First-principles data

aminated monoclinic HfO2(001) slab with 3.8 NH2 and 3.8 OH per nm², both in bridge sites, surface O atom (bonded to 2 Hf; accepting an H bond from O; 0.7 Å below the adsorbate-free surface's top heavy atom) beside reacted O3 (split into HO2 (with H from the slab, on Hf) and H2NO (with NH2 from the slab, with no bond to the surface)), at a coverage of 0.95/nm² by r2SCAN+rVV10 (remark: the surface is metastable, as it has a lower form; other products may be lower) → length of the shortest oxygen–hafnium bond 1.99 angstrom, longest O-Hf bond distance 2.01 angstrom, H-to-acceptor distance in the hydrogen bond received from oxygen 1.59 angstrom